orthorhombic KPbF₂Br(110) surface (space group Cmcm, No. 63), d_slab = 10.8 Å; N12-SX; computed direct band gap: 4.966 eV
monoclinic BaSnNb₂O₈ (space group C2/m, No. 12); vdW-DF3-opt2; computed direct band gap: 4.361 eV
rhombohedral V₃AgS₆(11-20) surface (space group R-3, No. 148), d_slab = 5.5 Å; HSE06 (remark: doubtful); computed direct band gap: 0.485 eV
trigonal RbLiTeCl₆(11-20) surface (space group P312, No. 149), d_slab = 6.6 Å; HSE06; computed direct band gap: 2.880 eV
monoclinic Ge₃Se₄(010) surface (space group C2/m, No. 12), d_slab = 7.4 Å; HSE06; computed direct band gap: 0.922 eV
monoclinic Cs₂SrZn₂S₄ (space group C2/m, No. 12); HISS; computed direct band gap: 3.860 eV
monoclinic Ba₂ThCu₂S₅(010) surface (space group C2/m, No. 12), d_slab = 4.1 Å; HSE06; computed direct band gap: 2.804 eV
trigonal CaGeSeO₆ (space group P312, No. 149); LDA; computed direct band gap: 3.138 eV
cubic rubidium hexaiodopalladate(IV) (space group Fm-3m, No. 225), (111) facet, d_slab = 12.8 Å; r2SCAN; computed direct band gap: 0.358 eV
Ag2SiTe3 (space group Cc), (010) surface, 19.9 Å film; HSE06; computed direct band gap: 1.376 eV
zinc-blende CdSe (space group F-43m), (110) surface, 8.6 Å film; LDA; computed direct band gap: 1.326 eV; vs measured: bulk CdSe (sphalerite, F-43m): band gap = 1.7 eV (300 K, direct)
orthorhombic Pb₂CdTe₃(001) surface (space group Immm, No. 71), d_slab = 6.6 Å; HISS; computed direct band gap: 0.445 eV
tetragonal Ta₂AlO₆(001) surface (space group P4₂/mnm, No. 136), d_slab = 17.9 Å; HSE06; computed direct band gap: 1.984 eV
monoclinic W₂Mo₃S₉Se (space group Cm, No. 8), 2D form, layer count 2; HISS+SOC; computed direct band gap: 1.876 eV; hole effective mass m_h* harmonically averaged over directions: 0.891 m_e
orthorhombic ScSbTe(010) surface (space group Pnma, No. 62), d_slab = 8.1 Å; HSE06 (remark: doubtful); computed direct band gap: 0.263 eV
MgHg2Zn2Te5 (space group I-4m2); HSEsol; computed direct band gap: 1.046 eV